DFT results

Within one-shot HSE06 on r2SCAN+rVV10 orbitals and geometries, a free-standing (-111) slab of monoclinic (P21/c) Hf₀.₅Zr₀.₅O₂ with 6 cation layers (2 H₂O adsorbed on each side of the slab per 44 Å² cell, alternating Hf and Zr cation planes) (remark: not checked against measurements; sensitive to the arrangement of H; the k-mesh can miss a band edge) is found to have a depth of the bulk conduction band minimum below the higher of the two surface vacuum levels of 1.88 eV and a bulk-referenced electron affinity (lower-vacuum-level side) of 1.84 eV.